Simulation summary

At the rev-vdW-DF2 level, CH₂ on clean TiN(100) (molecular adsorption, coverage 0.86 nm⁻²) shows a shortest bond from adsorbate C to surface Ti of 2.17 Å.
At the transition-state theory on optB88-vdW//r2SCAN+rVV10 level, the reaction [C2H5S]* + HfCp(NMe2)3 → NMe2* + [C2H5S]Hf(C5H5)(NMe2)2 (HfCp(NMe2)3 = (cyclopentadienyl)tris(dimethylamido)hafnium) at a full inhibitor layer of ethanethiol (bound by EtSH → C2H5S* + ½ H2; 6.1 per nm²), less one molecule per cell, on bare W(110) (1.48 nm² cell, gas at 10 Pa) (remark: not checked against measurements; from a constrained structure, not a true saddle; with estimated vibrations) shows a log10(k/s⁻¹) from the adsorbed state at 250 °C of -10.8.
At the PBE0-D4//rev-vdW-DF2 level, gaseous ZnC7H15NS2 in the saturated vapor over solid Zn2(S2CNEt2)2(Et)2 (molecular crystal, space group P21/c, 2 formula units per primitive cell) (remark: the same calculation in rev-vdW-DF2 missed its lab check on differences between like compounds; melting and decomposition are ignored; this method overstates metal-organics' vapor pressures, on average over tenfold) shows a gas-phase mole fraction at the 1 Torr saturation temperature of 1.
According to transition-state theory on rev-vdW-DF2//r2SCAN+rVV10, tetrakis(dimethylamido)hafnium adsorbed on a full inhibitor layer of butylphosphonic acid (bound by BuPO3H2 + OH* → PC4H10O3* + H2O; 4.5 per nm²) on hydroxylated m-ZrO₂(1̄11) with 4.5 × 10¹⁴ bridging OH/cm² (A = 1.33 nm², P = 10 Pa) (remark: not checked against measurements; the reference layer relaxed to a lower form; with estimated vibrations) has a log10 θ_eq of the intact molecule at 250 °C, neglecting reactions of -10.1.